First-principles data

RPBE predicts that Zr at the Σ11 (332)[1-10] symmetric tilt grain boundary in fcc Cu (one solute atom per 1.20 nm²) (remark: only its sign in r2SCAN was checked against measurements) has a solute-induced change in the work of separation per solute atom in the Rice-Wang model, lowest-energy site on either fracture surface (negative = embrittling) of 0.54 eV.